DFT results

a free-standing (101) film of 5 cation layers cut from tetragonal (P42/nmc) Hf0.5Zr0.5O2, indexed on a 3.6 × 3.6 × 5.2 Å cell, Hf and Zr in alternate planes, with 4 HF taken up on each face per 45 Å² cell by r2SCAN+rVV10 (remark: not checked against measurements; the bare film is only metastable; it may have no barrier to the lower form; sensitive to the arrangement of H; only metastable) -> change in ionization potential relative to the bare film (from the bulk VBM, averaged over both surfaces) -0.73 eV